DFT results

cyclo-[C(CH(CH<sub>3</sub>)<sub>2</sub>)CHCH<sub>2</sub>C(CH<sub>3</sub>)CHCH] on Ru(10-11) was studied in optB88-vdW//rev-vdW-DF2 (remark: the same calculation in rev-vdW-DF2 missed its lab check), where its E<sub>form</sub> using CH<sub>4</sub> gas and H<sub>2</sub> gas as references equals 5.80 eV.

Within RPBE//rev-vdW-DF2, CCCHCCC adsorbed on Mo(321) (remark: the same calculation in rev-vdW-DF2 missed its lab check) is found to have an E<sub>form</sub> using CH<sub>4</sub> gas and H<sub>2</sub> gas as references of 7.84 eV.

Within optB88-vdW//rev-vdW-DF2, Ti(N(CH3)2) adsorbed on Al-terminated γ-TiAl(110) (remark: the same calculation in rev-vdW-DF2 missed its lab check) is found to have an E<sub>f</sub> (vs. Ti(s), CH<sub>4</sub>(g), NH<sub>3</sub>(g), H<sub>2</sub>(g)) of 0.82 eV.

Within optB88-vdW//rev-vdW-DF2, RhO(MeCp) adsorbed on Rh(111) (remark: the same calculation in rev-vdW-DF2 missed its lab check) is found to have an E<sub>f</sub> (vs. Rh(s), CH<sub>4</sub>(g), H<sub>2</sub>O(g), H<sub>2</sub>(g)) of 5.78 eV.

Within r²SCAN+rVV10//rev-vdW-DF2, CF<sub>2</sub>C(O)CC(O)O/Cu(111) (remark: the same calculation in rev-vdW-DF2 missed its lab check) is found to have an energy of formation from H<sub>2</sub>O(g), CH<sub>4</sub>(g), HF(g) and H<sub>2</sub>(g) of 9.54 eV.

fluorine interstitial defect in a-In-Zn-O, In/Zn = 2/1 (mean over sites, Fermi level at the conduction band minimum, against ½F2) was studied in HSE06 (relaxed in HSE06) (remark: a learned potential made the glass; not checked against measurements), where its charged-state formation energy (q = -1) equals -2.82 eV.

Within rev-vdW-DF2, cyclo-CH(SiCl)CHCHCHCH adsorbed on the Ni/Si-terminated NiSi(111) surface (remark: this method missed its lab check) is found to have an energy of formation from HCl(g), SiH<sub>4</sub>(g), CH<sub>4</sub>(g) and H<sub>2</sub>(g) of 3.20 eV.

atomic H adsorbed on Al-terminated θ-CuAl2(001) precovered with 4.1 CH3 per nm² (1.46 nm² cell) was studied in rev-vdW-DF2 (remark: this method missed its lab check on clean surfaces; the surface itself rearranges), where its formation energy relative to H<sub>2</sub>(g) equals -0.18 eV and its coverage-induced change in adsorption energy from the clean surface (positive if weaker) equals -0.09 eV.